LiSbO3 (R3c); DFT (r2SCAN); E$_{form}$ -1.83 eV/atom
Li2Y14IrO14I18Cl (P-1); DFT (r2SCAN); elastic shear modulus 21 GPa; Young modulus 50 GPa
tetragonal PrRu2Si2 (praseodymium ruthenium silicide) (P4/nmm, tetragonal), (112) surface plane; DFT (r2SCAN); surface energy γ 1.62 J/m^2
KBaZrSbO$_6$ (#123); DFT (r2SCAN); average volume per atom 13.8 Å³ per atom